First-principles data

formula; symmetry; case; method; remark; result
WPd3; P4/mmm, tetragonal; -; HSE06; -; "electronic density of states near the Fermi level (within about 0.2 eV) 0.521 states/eV per atom; average electron speed at the Fermi level 6.710 10⁵ m/s"
Mg5Zr4; I4/mmm, tetragonal; (110) plane strained biaxially by +1%; HSE06; -; "electronic density of states near the Fermi level (within about 0.2 eV) 0.461 states/eV per atom; strain energy per atom 1.290 meV atom⁻¹; average in-plane stress (tensile positive) 0.906 GPa"
SrMnP; P4/nmm, tetragonal; -; PBEsol; -; "electronic density of states near the Fermi level (within about 0.2 eV) 0.646 states/eV per atom; spin polarisation near the Fermi level -36.06 %; largest single-site spin moment (m_max) 1.545 μ_B; MAE per atom (> 0 for easy axis) 0.101 meV atom⁻¹; MCA energy density (+ easy axis, − easy plane) 0.755 MJ/m³; local orbital moment on the most magnetic species 0.022 μ_B"
TaNbWMo; F-43m, cubic; uniaxially strained by +2.25% along [001]; HSE06; -; "electronic density of states near the Fermi level (within about 0.2 eV) 0.582 states/eV per atom; average electron speed at the Fermi level 7.999 10⁵ m/s; strain energy per atom 5.453 meV atom⁻¹; uniaxial stress (tension positive) 5.063 GPa"
ordered LaZn1.5Cd2.5; C2, monoclinic; -; PBEsol; -; electronic density of states near the Fermi level (within about 0.2 eV) 0.553 states/eV per atom
SnMoS4; Cm, monoclinic; constrained to the SnMoSe4 lattice; SCAN+rVV10; -; electronic density of states near the Fermi level (within about 0.2 eV) 0.302 states/eV per atom
Mg6ZnGa2; P-62m, hexagonal; -; MS2; -; electronic density of states near the Fermi level (within about 0.2 eV) 0.456 states/eV per atom
CrTi3P4; P2/m, monoclinic; -; PBEsol; not the ground state; "electronic density of states near the Fermi level (within about 0.2 eV) 0.793 states/eV per atom; spin polarisation near the Fermi level 0.65 %; largest single-site spin moment (m_max) 1.763 μ_B"
PdAgCu3; C2/c, monoclinic; -; r2SCAN; -; electronic density of states near the Fermi level (within about 0.2 eV) 0.289 states/eV per atom
Sc3Pd2GaSn3; P-6, hexagonal; constrained to the Sc3Pd2Al3Ga lattice; vdW-DF-C09; -; electronic density of states near the Fermi level (within about 0.2 eV) 0.435 states/eV per atom
ordered Ta0.75Nb0.25C; Fmm2, orthorhombic; constrained to the NbW3C4 lattice; r2SCAN; -; electronic density of states near the Fermi level (within about 0.2 eV) 0.705 states/eV per atom
Ni3Cu5; P4mm, tetragonal; -; LDA; -; electronic density of states near the Fermi level (within about 0.2 eV) 0.916 states/eV per atom